Calculated properties

GGA-PBEsol run on ordered Sn0.2Ge0.8 (Imma) finished: volume = 25.1 Å³/atom
LDA run on CaAl2As2 (R-3m) finished: volume = 22.3 Å³/atom
vdW-DF-cx run on Ni5AuSn6 (R-3), (0001) plane strained biaxially by -2.25% finished: density of states within about 0.4 eV of the Fermi level = 0.478 states/eV per atom
HSE run on Al2TaC3 (P-3m1), (10-10) plane strained biaxially by -2% finished: calculated band gap = 0.00 eV
LDA run on Pt3Al (Pm-3m) finished: volume = 14.3 Å³/atom
GGA-PBEsol run on ordered Cs0.25K0.75H (I4/mmm), at a pressure of 1.5 GPa finished: volume = 22.4 Å³/atom
GGA-PBEsol run on Pb6CdSTe6 (R3m) finished: bulk modulus = 48 GPa
HSE12s run on GeSi10C (P3m1), -1% biaxial strain in the (0001) plane finished: volume = 18.3 Å³/atom
LDA run on Ti3Mo2Al (P4/mmm) finished: density of states within about 0.4 eV of the Fermi level = 1.037 states/eV per atom
r²SCAN run on Al2SiO5 (Pnnm) finished: mean electronic relative permittivity = 2.662, long-wavelength refractive index (mean over directions) = 1.631 [measured: refractive index = 1.64 (andalusite, approximate average index)]
MS0 run on PbGeP2 (I-42d) finished: volume = 24.0 Å³/atom
TM run on CaZn2Ga3 (P6/mmm) finished: volume = 18.1 Å³/atom
MACE-MPA-0 (machine-learned potential) run on LiSc2TaO6 (R3), (0001) plane strained biaxially by +0.75% finished: energy relative to the unstrained cell = 1.174 meV/atom, mean in-plane stress, positive in tension = 2.087 GPa
GGA-PBEsol run on Na3Ag2AuF6 (C2/m), (001) plane strained biaxially by -0.8% finished: volume = 14.8 Å³/atom
HSE run on ordered Cd0.25Zn0.75Se0.5Te0.5 (Cm), (001) plane strained biaxially by +2.4% (remark: without LO-TO splitting) finished: highest zone-center phonon = 195 cm-1
GFN1-xTB (tight binding) run on GaAl6As5P2 (R3m) finished: volume = 21.8 Å³/atom